First-principles data

Calculations on Fe substituting for Mn in Sc2MnS4 in C2/m (1 in 4) with r2SCAN meta-GGA yield a substitution energy of 1.37 eV.
Calculations on Si incorporated on the Al sublattice (Si_Al) (site 2 of 2) in In2AlP3 in Pm (1 of 4 replaced) with r2SCAN meta-GGA yield a substitution energy of 2.14 eV.
With TM, we obtain for Bi substituting for Cu in delafossite CuAlO2 in R-3m (1 in 13) (remark: doubtful: it includes the strain energy of another functional's geometry) a substitution energy of 1.33 eV.
Calculations on S incorporated on the Cl sublattice (S_Cl) in Sr2CuO2Cl2 in I4/mmm (1 of 10 replaced) with BEEF-vdW (remark: doubtful: it includes the strain energy of another functional's geometry) yield a substitution energy of 2.35 eV.
With vdW-DF2, we obtain for Pb incorporated on the Ag sublattice (Pb_Ag) in wurtz-stannite Ag2CdSnS4 (1 of 8 replaced) (remark: doubtful: it includes the strain energy of another functional's geometry) a substitution energy of 0.06 eV.
Calculations on Hg incorporated on the Al sublattice (Hg_Al) (5-fold site) in Ca2Au4AgAl3 in C222 (1 of 9 replaced) with r2SCAN+rVV10 yield a substitution energy of 0.80 eV.
Calculations on As substituting for Se in TiSnS3Se in Imm2 (1 in 6) with PET-MAD-S 1.6 (machine-learned potential) yield a substitution energy of 1.59 eV.
With r2SCAN meta-GGA, we obtain for Bi incorporated on the Hg sublattice (Bi_Hg) in MgHg2SSe2 in Cmc2_1 (1 of 12 replaced) (remark: doubtful) a substitution energy of 1.00 eV.
With PET-OMAD-S (machine-learned potential), we obtain for Y incorporated on the Ca sublattice (Y_Ca) (next to 4 Ca and 12 Pd) in ordered Ba0.25Ca0.75Pd2 in P3m1 (1 of 9 replaced) a substitution energy of -0.55 eV.
Calculations on As incorporated on the Se sublattice (As_Se) (site 5 of 6) in TaW3S2Se6 in Pm (1 of 12 replaced) with rVV10 yield a substitution energy of 1.32 eV.
Calculations on Li incorporated on the Zn sublattice (Li_Zn) in Rh3Zn in I4/mmm (1 of 8 replaced) with r2SCAN+SOC (remark: doubtful: it includes the strain energy of another functional's geometry) yield a substitution energy of 0.56 eV.
Calculations on Cd incorporated on the Ga sublattice (Cd_Ga) (site 4 of 4) in InGa4Al3Sb8 in R3m (1 of 16 replaced) with TM (remark: doubtful: it includes the strain energy of another functional's geometry) yield a substitution energy of 0.73 eV.
With PET-OMat-S (machine-learned potential), we obtain for Pb incorporated on the Ga sublattice (Pb_Ga) (site 1 of 3) in Y2RhNi3Ga4 in C222 (1 of 12 replaced) a substitution energy of 1.33 eV.
With HSE06 hybrid DFT, we obtain for a substitutional Re dopant (Re_Ti) (11-fold site) in Ti in P6/mmm (1 of 36 replaced) a substitution energy of -0.37 eV.
With HSE06 hybrid DFT, we obtain for Cd substituting for Sb (site 1 of 2) in hexagonal GeSb4Te7 in P-3m1 (1 in 16) (remark: doubtful: it includes the strain energy of another functional's geometry) a substitution energy of -0.34 eV.
With r2SCAN+SOC, we obtain for W incorporated on the vanadium sublattice (W_V) in VIr3 in Pm-3m (1 of 8 replaced) a substitution energy of 0.85 eV.